Computed values

r²SCAN+rVV10 gives a single Cu adatom at an A step (with a square microfacet), with Ge in every second site of its edge, of Cu(111) (remark: the added element's arrangement is assumed) a distance to the nearest Cu atom (at the step's foot) of 2.36 Å, a Bader charge (at the step's foot) of 0.04 e and a magnitude of its Hirshfeld spin moment (at the step's foot) of 0.00 μB. RPBE predicts that a lone Co adatom on Co(0001) capped with one pseudomorphic Cu monolayer (remark: the added element's arrangement is assumed) has a distance to the nearest Cu atom (at its lowest site) of 2.41 Å, a height above the clean surface's outermost atom (at its lowest site) of 1.89 Å, a Bader charge (at its lowest site) of 0.20 e, a magnitude of its Hirshfeld spin moment (at its lowest site) of 2.10 μB and an energy in the hcp hollow less that in the fcc hollow of 0.006 eV. r²SCAN+rVV10 gives a single Cu adatom on a monolayer of Cu adopting the in-plane lattice of Mo(110) (remark: it's partly embedded in the top layer; the added element's arrangement is assumed) a distance to the nearest Cu atom (at its lowest site) of 2.28 Å, a height above the clean surface's outermost atom (at its lowest site) of 0.77 Å, a Bader charge (at its lowest site) of -0.15 e and a magnitude of its Hirshfeld spin moment (at its lowest site) of 0.00 μB. DFT-PBEsol gives an individual molybdenum adatom on a two-monolayer pseudomorphic copper film on Rh(111) (remark: functionals disagree on its spin; the added element's arrangement is assumed) a distance to the nearest Cu atom (at the easiest hop's saddle) of 2.48 Å, a height above the clean surface's outermost atom (at the easiest hop's saddle) of 1.85 Å, a Bader charge (at the easiest hop's saddle) of 0.35 e and a magnitude of its Hirshfeld spin moment (at the easiest hop's saddle) of 3.65 μB. r²SCAN+rVV10 gives a single Cu atom adsorbed on a two-monolayer pseudomorphic Cu film on Ru(0001) (remark: the added element's arrangement is assumed) a distance to the nearest Cu atom (at its lowest site) of 2.35 Å, a height above the clean surface's outermost atom (at its lowest site) of 1.70 Å, a Bader charge (at its lowest site) of -0.04 e, a magnitude of its Hirshfeld spin moment (at its lowest site) of 0.00 μB and an energy in the hcp hollow less that in the fcc hollow of 0.016 eV.